At the HSE06 level, the point defect Sb_In^{×} in hexagonal Ni6In2BiSb [P-6m2] (supercell size: 30 atoms) shows a N(E) within ~0.4 eV of EF of 0.387 states/eV per atom.
At the DD-r²SCANH level, Ba2AgSbO6 [I4/m] shows a calculated maximum gap around the Fermi energy of 2.239 eV and a calculated HOMO-LUMO energy gap ΔEHL of 2.239 eV.
According to HSE06, the (0 1 0) surface plane of monoclinic Cd2ZnTe3 [Cc] (20.2 Å slab) has a mean nearest-neighbour distance of 2.704 Å, a slab thickness between the outermost nuclei of 18.72 Å and a minimum nearest-neighbour distance of 2.601 Å.
At the BEEF-vdW level, the point defect Ga_Hg (next to 2 Se and 2 Te) in orthorhombic ordered Mg0.25Hg0.75Se0.5Te0.5 [Pmm2] (sublattice concentration 1/12) (remark: doubtful: it includes the strain energy of another functional's geometry) shows an energy of substitution of -0.58 eV.